Calculated properties

| compound | method | nearest-neighbor distance from adsorbate Mo to surface Mo [Å] | nearest-neighbour C_ads–Mo_surf distance [Å] | d_Mo–C of the adsorbed species [Å] | longest C–C bond in the adsorbed species [Å] |
|---|---|---|---|---|---|
| MoCp adsorbed on Mo(110) | rev-vdW-DF2 | 2.40 | 2.17 | 2.57 | 1.49 |